When a neutral H self-interstitial (H_i) in H3 Na2 Rb1 in Immm, No. 71 (30-site supercell) is calculated with vdW-DF-cx, the net spin moment of the cell is 1 μB and the largest spin moment on one atom is 0.267 μB.
When a (110)-oriented surface of Ir8 V1 in I4/mmm, No. 139 (11.4 Å thick film) is calculated with optB88-vdW, the work function is 5.66 eV.
When a (100)-oriented surface of Nb1 Ru3 in I4/mmm, No. 139 (5.8 Å thick film) is calculated with r2SCAN, the mean distance to the nearest neighbour is 2.657 Å, the distance between the film's outermost nuclei is 3.753 Å and the shortest distance between two atoms is 2.647 Å.
We ran PBEsol on a Cd dopant on an Al site (Cd_Al) in Al1 Hf1 Rh4 Zn2 in P4/mmm, No. 123 (substituted fraction x = 1/4) and found that its density of states within about 0.4 eV of the Fermi level is 0.275 states/eV per atom.
When a (110) film of CdSnSb2 (about 14 Å thick, with As for the outermost Sb) is calculated with HSE06, the computed smallest direct gap is 1.000 eV.
When a (110)-oriented surface of Cr1 F6 K2 Na1 in Fm-3m, No. 225 (5.8 Å thick film) is calculated with HSE06, the electron affinity is 1.64 eV.
We ran PET-OMat-S (machine-learned potential) on the (10-10) surface of CdSn3Se4 in R-3m (6.0 Å film) and found that its surface energy is 0.24 J/m².
When LaY5As3P3 in Cm is calculated with PBEsol, the formation energy is -1.61 eV per atom.
When a (11-20)-oriented surface of As2 Ga5 N2 Sb1 in R3m, No. 160 (7.4 Å thick film) is calculated with WC, the ionization energy is 4.85 eV.
When a (001)-oriented surface of TbB12 (terbium dodecaboride) in Fm-3m, No. 225 (7.4 Å thick film) is calculated with HISS, the density of states within about 0.2 eV of the Fermi level is 0.169 states/eV per atom and the largest spin moment on one atom is 6.038 μB.
When a Pb dopant on an Al site (Pb_Al) in Al1 As1 Ga4 Sb4 in R3m, No. 160 (substituted fraction x = 1/4) is calculated with r2SCAN, the lattice constant a is 4.304 Å, the lattice constant c is 52.88 Å, the mean distance from the doped site to its 4 nearest neighbours is 2.895 Å and the change in volume per atom is 1.836 %.
We ran r²SCAN+SOC on a neutral vacant Au site (Va_Au) in Au1 Pd2 Se3 in P-3m1, No. 164 (36-atom supercell, elemental reference states) (remark: doubtful: it includes the strain energy of another functional's geometry) and found that its formation energy is 0.30 eV.
When Al3 As1 B2 P4 in Cm, No. 8 is calculated with r2SCAN, the computed widest gap near the Fermi level is 0.926 eV and the computed gap between filled and empty levels is 0.926 eV.
We ran HSE06 on Cl2 I1 Rb1 Sn1 in P-1, No. 2 and found that its computed smallest direct gap is 2.653 eV.
When Sn substituting for Ge in Zn2GeSiN4 in I-4 (1 in 4) is calculated with PBEsol, the substitution energy is 1.33 eV.
We ran LDA on 2H-vanadium(IV) selenide in P6_3/mmc, No. 194 (remark: doubtful: the moment doesn't fit the electron count, so bands are partly filled on this k-mesh) and found that its computed gap between filled and empty levels is 0.000 eV.
When a (0001)-oriented surface of Au3 Ba1 Bi3 in P6_3/m, No. 176 (12.0 Å thick film) is calculated with HSE06, the density of states within about 0.2 eV of the Fermi level is 0.231 states/eV per atom.
We ran PBEsol on a neutral vacant vanadium site (Va_V) in Cr1 Mo1 V2 in Fm-3m, No. 225 (32-site supercell) and found that its density of states within about 0.4 eV of the Fermi level is 0.963 states/eV per atom.
When an As dopant on a Te site (As_Te) (site 1 of 7) in S1 Te7 W4 in P3m1, No. 156 (substituted fraction x = 1/28) is calculated with HSE06 (remark: doubtful), the net spin moment of the cell is 1 μB.
When C1 N2 Nb2 Ti1 in I4/mmm, No. 139 is calculated with MACE-MPA-0 (machine-learned potential), the bulk modulus is 285 GPa.
When a (001) film of Ag1 Ba1 Mg1 (slab thickness of about 9 Å, indexed in the ordered cell, Ba atoms nearest the surface replaced with Ca) is calculated with HSE06, the density of states within about 0.2 eV of the Fermi level is 0.538 states/eV per atom.
We ran OFR2 on Ge1 Ti5 in Cmmm, No. 65 (remark: doubtful: it includes the strain energy of another functional's geometry) and found that its formation energy is -0.26 eV per atom.
When Hf2InC (hafnium indium carbide) in R3m, No. 160 is calculated with HSE06, the density of states within about 0.4 eV of the Fermi level is 0.219 states/eV per atom.
We ran PBEsol on a neutral vacant Co site (Va_Co) in Co1 Rh1 Si2 Sr2 in P-4m2, No. 115 (24-site supercell) and found that its density of states within about 0.4 eV of the Fermi level is 0.630 states/eV per atom.
We ran r²SCAN+D3(BJ) on a W dopant on a Nb site (W_Nb) in C5 Nb1 Zr4 in I4/mmm, No. 139 (substituted fraction x = 1/5) and found that its density of states within about 0.4 eV of the Fermi level is 0.221 states/eV per atom.
When Ag5 Au2 Pd1 in Pbam, No. 55 is calculated with HSE06, the bulk modulus is 109 GPa.
When a Ta dopant on a Zr site (Ta_Zr) in Ba3 O9 Pb1 Zr2 in P-3m1, No. 164 (substituted fraction x = 1/6) is calculated with MACE-MPA-0 (machine-learned potential), the substitution energy is 0.01 eV.
When neutral Ta on the Zr site (Ta_Zr) (site 3 of 3) in C5 Ta1 W1 Zr3 in Cm, No. 8 (30-site supercell) is calculated with optPBE-vdW, the density of states within about 0.4 eV of the Fermi level is 0.279 states/eV per atom.
We ran PBEsol on a Gd dopant on a Mo site (Gd_Mo) in MoP (molybdenum monophosphide) in P3m1, No. 156 (substituted fraction x = 1/18) and found that its substitution energy is 0.73 eV.
When the (11-20) surface of CaY2Te3 in P-3m1 (4.4 Å film) is calculated with HSE06, the computed band gap is 0.21 eV.
When Bi2 Cu1 Pt1 in P-3m1, No. 164 is calculated with optB88-vdW, the density of states within about 0.4 eV of the Fermi level is 0.406 states/eV per atom.
We ran r²SCAN+rVV10 on As4 Hf2 Ni2 Pd2 Zr1 in Fmm2, No. 42 and found that its formation energy is -0.76 eV per atom.